Calculated properties

Compound; Space group; Functional; Result
RbGaS2; C2/c; r2SCAN+rVV10; distance to the next valence band 0.00 eV
Nb12IrAl3; Pmmm; DFT (r2SCAN); "reflectance (450 nm) 59 %; reflectance (550 nm) 63 %; reflectance (633 nm) 65 %; reflectance (650 nm) 65 %"
Sc3NiZn8; R3m; DFT (r2SCAN); "reflectance (450 nm) 55 %; reflectance (550 nm) 55 %; reflectance (633 nm) 62 %; reflectance (650 nm) 63 %"
CsNbBr3Cl3; R3m, no. 160; r2SCAN+rVV10; "nearest neighbours (Nb–Cl) 2.37 Å; nearest neighbours (Nb–Br) 2.53 Å; nearest neighbours (Cs–Cl) 3.65 Å"
NaTl3Cu4Te2O12; C2/m, no. 12; DFT (r2SCAN); "hole mass (along b) 8.2 m_e; hole mass (at 17° from c) 24 m_e; hole mass (at 17° from the normal to the bc plane) 35 m_e"
Cs2TlCl4; I4/mmm, no. 139; r2SCAN+rVV10; formation energy -1.79 eV/atom
K2NaNpF6; P21/c, no. 14; hybrid DFT (HSE06); calculated least direct gap 2.87 eV
Ti5CoSb2; I4/mcm, no. 140; r2SCAN + spin-orbit coupling; "magnetic anisotropy constant -0.58 MJ/m³; magnetic anisotropy energy -0.50 meV per magnetic atom; spin magnetisation 0.23 T"
La2ScVS6; P21/c, no. 14; DFT (r2SCAN); site moments (V) 1.71 μB
Cs6NbP4; P63mc; r2SCAN+rVV10; "electrons per atom (filled shells, Cs 5p) 5.9; band centre from the Fermi level (filled shells, Cs 5p) -9.42 eV; electrons per atom (filled shells, Nb 4d) 4.1; electrons per atom (filled shells, P 3p) 4.3; band centre from the Fermi level (filled shells, P 3p) -1.11 eV"
Y4Rh2Pt; R-3m; DFT (r2SCAN); "absorption of a small sphere in water (400 to 700 nm) 22 μm²/μm³; absorption of a small sphere in water (700 to 1350 nm) 6.4 μm²/μm³"
K6Mg2O5; C2/m, no. 12; r2SCAN + spin-orbit coupling; "valence spin splitting 0.00 meV; valence spin splitting coefficient α 0.00 eV Å; conduction spin splitting 0.00 meV; conduction spin splitting coefficient α 0.00 eV Å"
Pt2AuZn7; P3m1, no. 156; DFT (r2SCAN); "colour CIELAB (L*) 91; colour CIELAB (a*) 0.00; colour CIELAB (b*) 15; colour CIELAB (C*) 15"
Sr2Mn2OSe2F2; I4/mmm, no. 139; DFT (r2SCAN); "largest spin moment within a sphere 3.94 μB; mean spin splitting in the top 1 eV of filled states 0.528 eV; mean spin splitting in the bottom 1 eV of empty states 0.24 eV"
LaZn11; I41/amd, no. 141; DFT (r2SCAN); bulk modulus 92 GPa
Mg14AlSb; Amm2; DFT (r2SCAN); "colour CIELAB (L*) 94; colour CIELAB (a*) 0.00; colour CIELAB (b*) 0.00; colour CIELAB (C*) 0.00"